First-principles data

| Crystal | Symmetry | System | Method | Remark | Surface energy [J/m2] |
|---|---|---|---|---|---|
| orthorhombic nickel germanide (0 0 1) | - | film 11.7 angstroms in thickness | GGA-PBE | - | 1.39 |
| tetragonal tungsten digermanide (WGe2) | I4/mmm, tetragonal | (0 0 1)-oriented surface, film 16.6 angstroms in thickness | MS2 | doubtful: it includes the strain energy of another functional's geometry | 1.97 |
| Ru2B3 | P63/mmc | (10-10) surface, 7.5 Å film | GGA-PBEsol | - | 2.87 |
| orthorhombic CoNiGeSi (0 1 0) | Pmc2_1, orthorhombic | film 11.5 angstroms in thickness | SevenNet-l3i5 (machine-learned potential) | - | 1.76 |
| orthorhombic TiPtSi2 (1 0 0) | Pmn2_1, orthorhombic | film 7.1 angstroms in thickness | WC | doubtful: it includes the strain energy of another functional's geometry | 1.48 |
| C40 tantalum disilicide (0001) | - | film 6.6 angstroms in thickness | GGA-PBEsol | - | 2.59 |
| ferroelectric LiNbO3 | R3c | (11-20) surface, 10.3 Å film | r²SCAN | - | 1.21 |
| tetragonal niobium arsenide (NbAs) | I4_1md, tetragonal | (1 1 0)-oriented surface, film 6.1 angstroms in thickness | GGA-PBEsol | - | 2.13 |
| cubic MnZn (1 1 0) | Pm-3m, cubic | film 17.0 angstroms in thickness | WC | not the ground state; doubtful: it includes the strain energy of another functional's geometry | 1.84 |
| CsLiCrO4 | F-43m | (110) surface, 14.5 Å film | PET-OMAD-S (machine-learned potential) | - | 0.30 |
| rhombohedral PbSnSe2 (11-20) | R-3m, rhombohedral | film 4.3 angstroms in thickness | optB88-vdW | - | 0.31 |
| L12 TiPt3 | Pm-3m | (111) surface, 13.5 Å film | r²SCAN | - | 1.84 |
| stumpflite (PtSb) | - | (10-10)-oriented surface, film 14.6 angstroms in thickness | PET-OMAD-S (machine-learned potential) | - | 0.67 |
| tetragonal ThGaSi (1 0 0) | I-4m2, tetragonal | film 8.3 angstroms in thickness | r²SCAN | - | 1.25 |
| GaTa4Se8 | F-43m | (001) surface, 15.5 Å film | MACE-MPA-0 (machine-learned potential) | - | 0.28 |
| orthorhombic La3Sc (1 0 0) | Imm2, orthorhombic | film 3.6 angstroms in thickness | GGA-PBEsol | - | 1.04 |